Q: What does r²SCAN give for cubic HfIrSn (F-43m)?
A: The ρ_calc is 12.81 g/cm3, the cohesive energy (E_coh) is 6.38 eV atom⁻¹ and the DOS at E_F is 1.176 per eV per atom.

Task: estimate the r²SCAN result for hexagonal Gd7Rh3 (P63mc).
Answer: volume per atom 26 Å3/atom

Q: What does r2SCAN+rVV10 give for monoclinic PbU2O4Cl4 (C2/m)?
A: The volume per atom is 23 Å3/atom.

Q: What does r2SCAN+U give for orthorhombic ScMoI2Cl4 (Pmma)?
A: The maximum local moment m_max is 2.14 μB, the magnetic polarization J is 0.00 T and the magnetic energy difference ΔE = E_other − E_FM (lowest-energy other order) is -138 meV per magnetic atom.